Computed values

[r2SCAN] Rh2Si in Pnma, Co2Si-type structure, axes b < a < c, in tension along [010], other stresses relaxed (remark: not checked against measurements; in r2SCAN an instability sets in before the peak): engineering tensile strain at the peak stress = 17.5 %
[RPBE] HfSi₂ in #63, C49 structure, axes c < a < b, in tension along [100], other stresses relaxed (remark: not checked against measurements; in r2SCAN an instability sets in before the peak): engineering tensile strain at the peak stress = 21 %